Computed values

crystal, space group, theory, result
F₆KRb₂V, C2/m, r²SCAN+U, quadrupole coupling size (K) 0.962 MHz; highest NQR line (K) 0.529 MHz; field gradient Vzz (V) 8.50 ×10²¹ V/m²; field gradient's asymmetry (V) 0.19; quadrupole coupling size (V) 10.7 MHz; highest NQR line (V) 2.28 MHz
Cu₂NbPd₂, C2/m, r2SCAN, quadrupole coupling size (Pd) 89.0 MHz; highest NQR line (Pd) 26.5 MHz; field gradient Vzz (Cu) -2.28 ×10²¹ V/m²; field gradient's asymmetry (Cu) 0.78; quadrupole coupling size (Cu) 12.1 MHz; highest NQR line (Cu) 6.66 MHz
La2Ir4CuSn3, P-4m2, r2SCAN, quadrupole coupling size (Cu) 5.73 MHz; highest NQR line (Cu) 2.86 MHz
TaReSi, P-62m, r2SCAN, quadrupole coupling size (Re) 796 MHz; highest NQR line (Re) 235 MHz
As₂IrSr, R3̄m, r2SCAN, quadrupole coupling size (As) 26.1 MHz; highest NQR line (As) 13.1 MHz
Cu₂Ga₂ScZn₂, C2/m, r2SCAN, quadrupole coupling size (Cu) 6.81 MHz; highest NQR line (Cu) 3.66 MHz; field gradient Vzz (Zn) 3.70 ×10²¹ V/m²; field gradient's asymmetry (Zn) 0.41; quadrupole coupling size (Zn) 10.9 MHz; highest NQR line (Zn) 3.18 MHz
NbNiRbS₃, P2₁/m, r2SCAN, quadrupole coupling size (Ni) 8.69 MHz; highest NQR line (Ni) 4.54 MHz; field gradient Vzz (Nb) -5.93 ×10²¹ V/m²; field gradient's asymmetry (Nb) 0.51; quadrupole coupling size (Nb) 45.9 MHz; highest NQR line (Nb) 7.49 MHz
H₆InO₆Rb₃, R3̄c, r2SCAN, quadrupole coupling size (In) 45.0 MHz; highest NQR line (In) 7.50 MHz; field gradient Vzz (O) 13.5 ×10²¹ V/m²; field gradient's asymmetry (O) 0.39; quadrupole coupling size (O) 8.34 MHz; highest NQR line (O) 2.43 MHz
ordered Nb₃In₀.₅Ga₀.₅, R3̄, r2SCAN, quadrupole coupling size (In) 5.59 MHz; highest NQR line (In) 0.932 MHz; field gradient Vzz (Ga) -1.80 ×10²¹ V/m²; field gradient's asymmetry (Ga) 0.00; quadrupole coupling size (Ga) 7.43 MHz; highest NQR line (Ga) 3.71 MHz
KNaIn2Br4, P2/m, r²SCAN+rVV10, quadrupole coupling size (Na) 0.269 MHz; highest NQR line (Na) 0.135 MHz
BrLaO₂Sr, Cmcm, r2SCAN, quadrupole coupling size (La) 85.5 MHz; highest NQR line (La) 18.3 MHz; field gradient Vzz (O) 0.96 ×10²¹ V/m²; field gradient's asymmetry (O) 0.17; quadrupole coupling size (O) 0.597 MHz; highest NQR line (O) 0.178 MHz
Ca₃GeIn₃Pd₂, P6̄2m, r2SCAN, quadrupole coupling size (Pd) 191 MHz; highest NQR line (Pd) 57.2 MHz; field gradient Vzz (In) -11.0 ×10²¹ V/m²; field gradient's asymmetry (In) 0.63; quadrupole coupling size (In) 206 MHz; highest NQR line (In) 33.2 MHz
In₂Mg₂Pd, I4₁/amd, r2SCAN, quadrupole coupling size (Pd) 32.7 MHz; highest NQR line (Pd) 9.81 MHz; field gradient Vzz (In) -8.45 ×10²¹ V/m²; field gradient's asymmetry (In) 0.02; quadrupole coupling size (In) 158 MHz; highest NQR line (In) 26.3 MHz
CuNi₂Zn, Cm, r2SCAN, quadrupole coupling size (Zn) 6.78 MHz; highest NQR line (Zn) 1.88 MHz
InPd₂U₂, P4/mbm, r2SCAN, quadrupole coupling size (In) 84.0 MHz; highest NQR line (In) 14.0 MHz
Al₄Au₃MgSr₂, P4̄m2, r2SCAN, quadrupole coupling size (Mg) 3.59 MHz; highest NQR line (Mg) 1.08 MHz